With r²SCAN+rVV10, we obtain for triclinic C$_{11}$H$_{14}$N$_4$O$_7$ (P$\bar{1}$) an electron DOS effective mass of 11 m_0, an effective density of states for electrons at room temperature of 8.5e+20 cm⁻³, a CB1–CB2 separation of 0.12 eV, a m$_h$* of 8.0 m_0, a m$_h$* (DOS) of 8.1 m_0 and a 300 K effective density of valence-band states N$_V$ of 5.8e+20 cm⁻³.